r²SCAN predicts that a neutral Au interstitial in HfAuAl (space group P63/mmc) (36-atom cell, from the pure elements) (remark: doubtful: the cell's symmetry or starting geometry may have kept it from a lower structure) has a formation energy of 3.06 eV. r²SCAN+rVV10 predicts that a neutral germanium vacancy defect (VGe) (site 2 of 2) in trigonal Ge2SnTe3 (space group P3m1) (24-atom supercell, referenced to the pure elements) (remark: doubtful) has a formation energy of 0.13 eV. r²SCAN+rVV10 predicts that a neutral hafnium vacancy defect (VHf) (site 1 of 3) in tetragonal Hf3MgPd4 (space group P4/mmm) (32-atom supercell, referenced to the pure elements) (remark: doubtful: it includes the strain energy of another functional's geometry) has a formation energy of 1.63 eV. r²SCAN+rVV10+SOC predicts that a neutral magnesium vacancy defect (VMg) in tetragonal Al2HfMg (space group P4/mmm) (32-atom supercell, referenced to the pure elements) (remark: doubtful) has a formation energy of 1.32 eV. PBEsol predicts that a neutral I-on-Pb antisite (site 2 of 3) in Pb3TeO4I2 (space group C2) (30-atom cell, from the pure elements) has a formation energy of 3.48 eV. HSE06 predicts that a neutral silicon-on-germanium antisite (SiGe) (site 3 of 5) in monoclinic ordered Sn0.4Si0.1Ge0.5 (space group Cm) (30-atom supercell, referenced to the pure elements) (remark: doubtful: it includes the strain energy of another functional's geometry) has a formation energy of 0.16 eV. PBEsol predicts that a neutral La vacancy (site 2 of 2) in La6CuSe5 (space group C2/m) (36-atom cell, from the pure elements) has a formation energy of 2.86 eV. PBEsol gives a neutral nickel vacancy defect (VNi) (6-fold site) in rhombohedral Ni7Ti6 (space group R-3m) (supercell of 52 atoms, under titanium-rich conditions) a formation energy of 1.67 eV. HSE06 gives a neutral thallium-on-bismuth antisite (TlBi) in monoclinic BiScSe4Tl2 (space group P2/m) (32-atom supercell, referenced to the pure elements) (remark: doubtful: it includes the strain energy of another functional's geometry) a formation energy of 0.91 eV. TM predicts that a neutral mercury vacancy defect (VHg) (site 3 of 3) in tetragonal Cd2Hg5Te7 (space group I-4m2) (28-atom supercell, referenced to the pure elements) (remark: doubtful: it includes the strain energy of another functional's geometry) has a formation energy of 1.58 eV. PBEsol gives a neutral Br vacancy in Sb4O5Br2 (space group P21/c) (44-atom cell, from the pure elements) (remark: doubtful: the cell isn't fully relaxed) a formation energy of 2.76 eV. PET-OMat-S (machine-learned potential) gives neutral interstitial potassium (K_i) in tetragonal H4KMgRb (space group I4mm) (63-atom supercell, referenced to the pure elements) a formation energy of 1.77 eV. LDA gives a neutral vanadium-on-gallium antisite in tetragonal GaMnV (space group I4mm) (27-atom supercell, referenced to the pure elements) (remark: doubtful: it includes the strain energy of another functional's geometry) a formation energy of -0.02 eV. HSE06 predicts that a neutral S vacancy in CaLaCuSSe2 (space group Cmcm) (36-atom cell, from the pure elements) (remark: doubtful: it includes the strain energy of another functional's geometry) has a formation energy of 4.43 eV. PBEsol predicts that a neutral phosphorus-on-palladium antisite (PPd) in orthorhombic P2PdRb2 (space group Cmcm) (30-atom supercell, referenced to the pure elements) has a formation energy of 1.93 eV. LDA predicts that neutral interstitial zirconium (Zr_i) in hexagonal C2MgZr3 (space group P63/mmc) (36-atom supercell, referenced to the pure elements) (remark: doubtful: it includes the strain energy of another functional's geometry) has a formation energy of 0.56 eV.